Calculated properties

Within r²SCAN+U+rVV10, V3OF11 [Pc] is found to have a C46 of -2.1 GPa.
CsAcVS4 [P21/m] was studied in r²SCAN+rVV10, where its absolute local spin moment on V including SOC equals 0.83 Bohr magnetons.
La3Cu9In2 [Immm] was studied in r2SCAN meta-GGA, where its V/N equals 18.3 A^3/atom.
Within r2SCAN meta-GGA, Ra2Cu2O3 [No. 12] is found to have a computed energy gap of 1.80 eV.
Within r2SCAN meta-GGA, VCo5Ga4 [No. 123] is found to have a G-modulus of 88.5 GPa, an E of 229 GPa, a Poisson's ratio ν of 0.29, a density of 8.81 g/cm^3, a bulk modulus (K) of 185 GPa and a universal anisotropy factor AU of 0.84.
SrCuGa4 [Cmcm] was studied in r2SCAN meta-GGA, where its CIE L* equals 88, its CIELAB a* (+ red, − green) equals 0.00, its b* equals 3 and its CIELAB chroma equals 3.
CoTi6N4 [No. 63] was studied in r2SCAN meta-GGA, where its Co 3d PDOS per atom integrated over occupied states equals 7.9, its band center ε_3d − EF of occupied Co states equals -2.29 eV, its Ti 3d PDOS per atom integrated over occupied states equals 2.7, its band center ε_3d − EF of occupied Ti states equals -3.02 eV, its N 2p PDOS per atom integrated over occupied states equals 4.2 and its band center ε_2p − EF of occupied N states equals -5.45 eV.
YZr2Cu [No. 71] was studied in r2SCAN meta-GGA, where its Y 4d PDOS per atom integrated over occupied states equals 2.2, its band center ε_4d − EF of occupied Y states equals -1.71 eV, its Zr 4d PDOS per atom integrated over occupied states equals 3.1, its band center ε_4d − EF of occupied Zr states equals -1.33 eV, its Cu 3d PDOS per atom integrated over occupied states equals 9.7 and its band center ε_3d − EF of occupied Cu states equals -3.23 eV.
Within r2SCAN meta-GGA, ordered Ba0.25Ca0.75Al2 [No. 160] is found to have a λ at the reflectance dip of 530 nm and a dip reflectance of 55 %.
YbPt2Si2 [I4/mmm] was studied in r2SCAN meta-GGA, where its ρ × λ (worst axis) equals 12.2 ×10⁻¹⁶ Ω m².
Within r2SCAN meta-GGA, CrRu4Al3 [No. 139] is found to have a mean Bader atomic volume of chromium of 9.4 Å3, a mean Bader atomic volume of ruthenium of 20.2 Å3 and a mean Bader atomic volume of aluminum of 4.9 Å3.
La2Y3Ge4 [No. 14] was studied in r2SCAN meta-GGA, where its Ge–Ge nearest-neighbor distance equals 2.81 Å, its closest Y–Ge contact distance equals 2.89 Å and its closest La–Ge contact distance equals 3.09 Å.
FeRuRh4 [No. 47] was studied in r2SCAN meta-GGA, where its largest local spin moment inside an integration sphere equals 3.22 Bohr magnetons.
Ag2ZnSnTe3S [No. 8] was studied in r²SCAN+rVV10, where its ε″ (interband, 0.5 eV) equals 2.1, its ε″ (interband, 0.75 eV) equals 3.0, its ε″ (interband, 1 eV) equals 3.9, its ε″ (interband, 1.25 eV) equals 3.9, its ε″ (interband, 1.5 eV) equals 3.7 and its ε″ (interband, 2 eV) equals 3.9.
Within r2SCAN meta-GGA, BaCdV2O7 [No. 62] is found to have a first-order pressure coefficient of the electronic gap of -6.5 meV/GPa, a computed volumetric deformation potential of the energy gap of 0.37 eV, a computed direct band gap deformation potential ∂Eg,dir/∂ln V of 0.51 eV and a bulk modulus (K) of 57.0 GPa.
Within r2SCAN meta-GGA, Ca6Ga2Bi [Immm] is found to have an electron population outside the atomic regions per formula unit of 0.39.
Sc6Mn2Bi [No. 71] was studied in r2SCAN meta-GGA, where its magnetization M equals 0.00 μ_B/atom.
Within r2SCAN meta-GGA, SrZn2Sn2 [No. 139] is found to have an absolute value of eQV_zz/h at the zinc nucleus of 14.2 MHz, a position of the highest-frequency peak in the zinc NQR spectrum of 4.25 MHz, a zz component of the Sn electric-field-gradient tensor in its principal axis system of -18.0 ×10²¹ V/m² and a η of the EFG at Sn of 0.00.
Within r2SCAN meta-GGA, Ca3PtAu2 [No. 65] is found to have a width of the hyperbolic region of 0.00 eV and an absorptive part ε2 of the interband dielectric function averaged from 800 to 2500 nm of 6.3.
ZrCu3Zn9 [No. 12] was studied in r2SCAN meta-GGA, where its Zr 4d PDOS per atom integrated over occupied states equals 3.8, its band center ε_4d − EF of occupied Zr states equals -1.81 eV, its Cu 3d PDOS per atom integrated over occupied states equals 9.8, its band center ε_3d − EF of occupied Cu states equals -3.44 eV, its Zn 3d PDOS per atom integrated over occupied states equals 10 and its band center ε_3d − EF of occupied Zn states equals -7.61 eV.
Within r2SCAN meta-GGA, MgPdIn4 [No. 140] is found to have a CIE L* of 88, a CIELAB a* (+ red, − green) of -1, a b* of 0.00 and a CIELAB chroma of 1.
Within r2SCAN meta-GGA, RhAuSn4 [No. 123] is found to have an ε″ (interband, 0.5 eV) of 53, an ε″ (interband, 0.75 eV) of 39, an ε″ (interband, 1 eV) of 34, an ε″ (interband, 1.25 eV) of 28, an ε″ (interband, 1.5 eV) of 21 and an ε″ (interband, 2 eV) of 28.
Within r2SCAN meta-GGA, LaScAl [No. 129] is found to have a zz component of the La electric-field-gradient tensor in its principal axis system of -14.0 ×10²¹ V/m², a η of the EFG at La of 0.00, an absolute value of eQV_zz/h at the lanthanum nucleus of 69.5 MHz, a position of the highest-frequency peak in the lanthanum NQR spectrum of 14.9 MHz, a zz component of the Sc electric-field-gradient tensor in its principal axis system of 0.60 ×10²¹ V/m² and a η of the EFG at Sc of 0.00.
Within r²SCAN+rVV10, Y6SiTe5 [C2/m] is found to have an ε″ (interband, 0.5 eV) of 34, an ε″ (interband, 0.75 eV) of 20, an ε″ (interband, 1 eV) of 15, an ε″ (interband, 1.25 eV) of 6.5, an ε″ (interband, 1.5 eV) of 4.0 and an ε″ (interband, 2 eV) of 4.6.
Within r2SCAN meta-GGA, Rb3Li2AuF9 [P-3m1] is found to have an E_above_hull of 30 meV atom⁻¹, a cohesion energy of 3.56 eV/atom, a density of 4.66 g/cm^3 and a heat of formation with spin-orbit effects included of -2.452 eV/atom.
TiVO4 [No. 31] was studied in r²SCAN+U shifted to the HSE06 gap, where its long-wavelength refractive index equals 2.30, its electronic dielectric constant equals 5.28, its refractive index at 589 nm equals 2.42, its double refraction at long wavelengths equals 0.153, its birefringence at 589 nm equals 0.185 and its E_onset (direct absorption, α = 1/μm) equals 2.82 eV.
CaIr4Ge2 [No. 136] was studied in r2SCAN meta-GGA, where its ε″ (interband, 3 eV) equals 18 and its ε″ (interband, 5 eV) equals 7.5.
MgNi2(SeO3)2Cl2 [No. 12] was studied in HSE06 hybrid DFT, where its computed minimum direct band gap equals 4.69 eV.
ScNbRh2Bi2 [No. 31] was studied in r2SCAN meta-GGA, where its E_above_hull equals 0.0 meV atom⁻¹, its cohesion energy equals 4.96 eV/atom, its density equals 9.94 g/cm^3 and its heat of formation with spin-orbit effects included equals -0.589 eV/atom.
YTaS4 [C2/c] was studied in r²SCAN+rVV10, where its K0 equals 27 GPa.
C15b AuBe5 was studied in r2SCAN meta-GGA, where its C11 equals 334 GPa, its C12 equals 50.3 GPa and its C44 equals 124 GPa.
Within r2SCAN meta-GGA, YbAlPO [No. 26] is found to have a me*[001] of 0.21 m_0, an electron effective mass along b of 0.31 m_0 and an a-axis electron effective mass of 1.2 m_0.